compound & symmetry & system & functional & remark & result \\
\hline
rubidium calcium vanadium chloride RbCaVCl$_{6}$ & #149 & neutral Cl self-interstitial, cell size N$_{atoms}$ = 27 & HSE06 & - & calculated gap between filled and empty levels 0.211 eV; net spin moment of the cell 5 μB; largest spin moment on one atom 1.555 μB \\
tetragonal CdCu$_{2}$GeSe$_{4}$ & - & As atom occupying a Se lattice site, site fraction 1/16 & r2SCAN+SOC & doubtful: it includes the strain energy of another functional's geometry & substitution energy 1.02 eV \\
BiSbU & #129 & Cd atom occupying a Bi lattice site, site fraction 1/8 & PBEsol & - & substitution energy 0.29 eV \\
intermetallic HfTiW$_{14}$ & #65 & - & HSE06 & - & density of states within about 0.4 eV of the Fermi level 0.390 states/eV per atom \\
niobium nitride Nb$_{2}$N$_{3}$ & #62 & - & r2SCAN+SOC & - & calculated band gap 0.00 eV \\
V2IrC & R3m & (11-20) surface, 4.2 Å film & r²SCAN & - & work function 4.41 eV \\
silver chromium oxide Ag$_{2}$CrO$_{2}$ & #164 & (10-10) face, film thickness 7.6 Å & r²SCAN & - & calculated band gap 0.00 eV \\
intermetallic SrSc$_{2}$In$_{3}$ & #123 & (101) face, film thickness 10.4 Å & HSE06 & - & work function 3.39 eV \\